Simulation summary

Compound	Symmetry	System	Functional	Remark	Result	experiment
tetragonal Pb₃Si₅	#121	-	r2SCAN+rVV10	-	electronic density of states near the Fermi level (within about 0.2 eV) 0.020 states/eV per atom	-
trigonal Mo₃S₄Se₂	#156	-	PBEsol+SOC	-	electronic density of states near the Fermi level (within about 0.2 eV) 0.440 states/eV per atom	-
1T-niobium ditelluride	#164	uniaxially strained by +2.25% along [112̄0], zero transverse strain	HSE12	-	electronic density of states near the Fermi level (within about 0.2 eV) 0.507 states/eV per atom; Fermi-surface average of vF 5.662 10⁵ m/s	-
La4P3Sb	Cmmm	on the lattice of Y4P3Sb	PBEsol+SOC	-	electronic density of states near the Fermi level (within about 0.2 eV) 0.149 states/eV per atom	-
orthorhombic ZnSb₂	#71	at the lattice parameters of MgSb₂	HSEsol+SOC	-	electronic density of states near the Fermi level (within about 0.2 eV) 0.357 states/eV per atom	-
tetragonal Mo₄C	#141	-	LDA	-	electronic density of states near the Fermi level (within about 0.2 eV) 0.770 states/eV per atom	-
monoclinic WSSe	#12	-	LDA	-	electronic density of states near the Fermi level (within about 0.2 eV) 0.349 states/eV per atom	-
trigonal IrCu₂Al₃	#164	-	BLYP	-	electronic density of states near the Fermi level (within about 0.2 eV) 0.280 states/eV per atom	-
tetragonal Cu₄AgAl₅	#123	-	LDA (VWN)	-	electronic density of states near the Fermi level (within about 0.2 eV) 0.328 states/eV per atom	-
tetragonal Zn₂Cu	#129	under biaxial strain of -3.6% in the (001) plane, other dimensions fixed	HISS	-	electronic density of states near the Fermi level (within about 0.2 eV) 0.149 states/eV per atom; strain energy per atom 22.60 meV atom⁻¹; avg. in-plane stress (+ = tension) -8.338 GPa	-
tetragonal germanium diselenide (GeSe₂)	#140	at the lattice parameters of PbSe₂	PBEsol	-	electronic density of states near the Fermi level (within about 0.2 eV) 0.118 states/eV per atom	-
Hf6PtAl2	P-62m	-1% biaxial strain in the (11-20) plane	r2SCAN	-	electronic density of states near the Fermi level (within about 0.2 eV) 0.722 states/eV per atom; strain energy per atom 2.864 meV atom⁻¹; avg. in-plane stress (+ = tension) -2.364 GPa	-
hexagonal VCoGe	#194	(0001) plane strained biaxially by -2.4%	WC	doubtful: the average over energy may be far from the value at the Fermi level itself, and can even change the other way	electronic density of states near the Fermi level (within about 0.2 eV) 1.048 states/eV per atom	-
orthorhombic Rh₂CdSn₃	#69	-	PBEsol	-	electronic density of states near the Fermi level (within about 0.2 eV) 0.600 states/eV per atom; isotropic shear modulus μ (Hill approximation) 36.39 GPa; Young's modulus (Voigt–Reuss–Hill average) 97.74 GPa; Hill-averaged Poisson ratio 0.343; isotropic aggregate VP 4.127 km/s; transverse elastic wave velocity in the polycrystal 2.018 km/s	-
orthorhombic VMoSi	#46	at the lattice parameters of TiMoSi	r2SCAN	-	electronic density of states near the Fermi level (within about 0.2 eV) 0.906 states/eV per atom; isotropically averaged Drude plasma energy 3.343 eV; bulk resistivity × MFP, directional mean 13.06 10⁻¹⁶ Ω m²	-
orthorhombic MoRh₂	#63	-	OFR2	-	electronic density of states near the Fermi level (within about 0.2 eV) 0.730 states/eV per atom	-
silver (Ag)	-	-	SCAN+rVV10	-	electronic density of states near the Fermi level (within about 0.2 eV) 0.258 states/eV per atom; Fermi-surface average of vF 14.65 10⁵ m/s; isotropically averaged Drude plasma energy 9.293 eV; bulk resistivity × MFP, directional mean 8.499 10⁻¹⁶ Ω m²	plasma energy 9.2 eV (Drude fit with constant interband permittivity)
Ni2CuIn	P4/mmm	-	r2SCAN+rVV10	-	electronic density of states near the Fermi level (within about 0.2 eV) 0.333 states/eV per atom; Fermi-surface average of vF 4.592 10⁵ m/s	-
rhombohedral Nb₂Mo₃	#166	under an applied pressure of 2 GPa	r2SCAN	-	electronic density of states near the Fermi level (within about 0.2 eV) 0.533 states/eV per atom	-
CaPtN	P42/mmc	+1.5% biaxial strain in the (110) plane	PBEsol	-	electronic density of states near the Fermi level (within about 0.2 eV) 0.287 states/eV per atom; strain energy per atom 2.626 meV atom⁻¹; avg. in-plane stress (+ = tension) 1.681 GPa	-
tetragonal AgPd	#141	-	HSE06	-	electronic density of states near the Fermi level (within about 0.2 eV) 0.195 states/eV per atom	-
hexagonal La₂Cu₂SbP	#187	-	AM05	-	electronic density of states near the Fermi level (within about 0.2 eV) 0.828 states/eV per atom	-
trigonal TiNbGaC	#164	-	PBEsol	-	electronic density of states near the Fermi level (within about 0.2 eV) 0.326 states/eV per atom; isotropic shear modulus μ (Hill approximation) 118.4 GPa; Young's modulus (Voigt–Reuss–Hill average) 287.7 GPa; elastic stiffness constant C11 328.7 GPa; elastic stiffness constant C12 82.71 GPa; elastic stiffness constant C13 100.3 GPa	-
tetragonal La₃CaMg₂	#123	-	HSE06	-	electronic density of states near the Fermi level (within about 0.2 eV) 0.691 states/eV per atom	-